First-principles data

monoclinic Ga2InP3 in C2, neutral V_Ga (site 1 of 2), 36-atom supercell, referenced to the pure elements | PET-OMat-S (machine-learned potential) | formation energy: 4.19 eV
monoclinic In2Li2STe3 in C2, neutral S_Te (site 1 of 2), 32-atom supercell, referenced to the pure elements | r2SCAN meta-GGA | formation energy: -0.49 eV
monoclinic In6N5As in Cm, neutral H_i, 36-atom supercell, referenced to the pure elements | r2SCAN meta-GGA | formation energy: 0.28 eV
monoclinic AlGa3Cu4O8 in P2/m, neutral Al_Ga (site 2 of 3), 32-atom supercell, referenced to the pure elements | r2SCAN meta-GGA | formation energy: -3.02 eV
monoclinic In2Ag2Au7 in C2/m, neutral V_Au (11-fold site), 33-atom supercell, referenced to the pure elements | r2SCAN meta-GGA | formation energy: 0.51 eV
triclinic Sn2Pb5Se7 in P-1, neutral V_Se (next to 5 Pb and 1 Sn), 28-atom supercell, referenced to the pure elements | optB88-vdW (remark: doubtful: it includes the strain energy of another functional's geometry) | formation energy: 2.17 eV
trigonal Sc3YC2S2 in P3m1, neutral V_C (next to 3 Sc and 3 Y), 32-atom supercell, referenced to the pure elements | HSE06 hybrid DFT (remark: doubtful: it includes the strain energy of another functional's geometry) | formation energy: 1.60 eV
orthorhombic W2STe3 in Pmn21, neutral V_W (next to 3 S and 3 Te), 24-atom supercell, referenced to the pure elements | DFT-LDA (remark: doubtful: it includes the strain energy of another functional's geometry) | formation energy: 3.52 eV
tetragonal Rh3FeSc4 in I4/mmm, neutral V_Rh (site 1 of 2), 32-atom supercell, referenced to the pure elements | MS-B86bl (remark: doubtful: it includes the strain energy of another functional's geometry) | formation energy: 2.98 eV
Ti3Pt4Si4 in C2/m, neutral Si vacancy (next to 2 Pt, 1 Si and 6 Ti), 33-atom cell, from the pure elements | GGA-PBEsol | formation energy: 2.84 eV
Cs4Cl3Br in Pm-3m, neutral Br-on-Cl antisite, 32-atom cell, from the pure elements | HSE06 hybrid DFT (remark: doubtful: it includes the strain energy of another functional's geometry) | formation energy: 0.23 eV
cubic AlCu7 in Fm-3m, neutral V_Al, in the aluminum-rich limit, using a cell of 32 atoms | r²SCAN+D3(BJ) | formation energy: 2.22 eV
tetragonal In8As7Sb in I-42m, neutral Sb_As (site 2 of 3), 32-atom supercell, referenced to the pure elements | r²SCAN+D3(BJ) | formation energy: 0.47 eV
K2AlH5 in P4/mmm, neutral H vacancy (2-fold site), 32-atom cell, from the pure elements | GGA-PBEsol | formation energy: 1.37 eV
tetragonal InPd2SrSi in P4/nmm, neutral V_Sr, 30-atom supercell, referenced to the pure elements | r²SCAN+D3(BJ) | formation energy: 3.66 eV
orthorhombic Al3Ga2P4As in Imm2, neutral As_Al (site 2 of 3), 30-atom supercell, referenced to the pure elements | PET-OMat-S (machine-learned potential) | formation energy: 2.38 eV
Sn3SiGe4 in Amm2, neutral Ge-on-Sn antisite (next to 2 Ge and 2 Sn), 32-atom cell, from the pure elements | r2SCAN meta-GGA | formation energy: -0.23 eV
cubic Bi3ScBa4O12 in Im-3m, neutral Sc_Bi, 40-atom supercell, referenced to the pure elements | TM (remark: doubtful: it includes the strain energy of another functional's geometry) | formation energy: -6.20 eV
monoclinic SnGe11 in Pm, neutral V_Ge (site 11 of 11), in the tin-rich limit, using a cell of 24 atoms | r2SCAN meta-GGA | formation energy: 2.61 eV
monoclinic Cd4Mg2S3Se3 in P2/m, neutral V_Mg, 24-atom supercell, referenced to the pure elements | GGA-PBEsol | formation energy: 3.93 eV
ZrV6Sn4 in C2/m, neutral N interstitial, 33-atom cell, from the pure elements | r2SCAN meta-GGA | formation energy: -2.38 eV
cubic IrFe3 in Fm-3m, neutral Fe_Ir, in the iridium-rich limit, using a cell of 32 atoms | mBEEF (remark: doubtful: it includes the strain energy of another functional's geometry) | formation energy: 0.59 eV
trigonal Pd4HfTe5Se5 in P3m1, neutral V_Te (site 3 of 5), 45-atom supercell, referenced to the pure elements | rev-vdW-DF2 | formation energy: 0.92 eV
rhombohedral HgCdSeTe in R3m, neutral V_Cd, 28-atom supercell, referenced to the pure elements | r2SCAN meta-GGA | formation energy: 2.75 eV